DFT results

YbSi (space group Cmcm, #63), +3% isotropic strain within the (100) plane; DFT (PBE); maximum distance from Yb to its first-shell neighbors 3.993 Å; lattice strain perpendicular to the (100) planes -1.901 %